Simulation summary

## transition state in the aqueous cleavage of the Ge-H bond of GeH2(SiH3)-H (a cluster model of SiGe) by water (helped by H3PO4), 3 further explicit waters, etchant at 1 mol/L, direct path with no adduct; at this point: Ge-O forms, Ge-H breaks and 2 H transfers
B3LYP-D4/C-PCM results
length of the Ge–H bond to the leaving group: 1.817 Å
modulus of the imaginary frequency ω$_{i}$: 710 cm-1
r(Ge–O, forming): 2.258 Å
∠(incoming group···central atom–leaving group): 174 °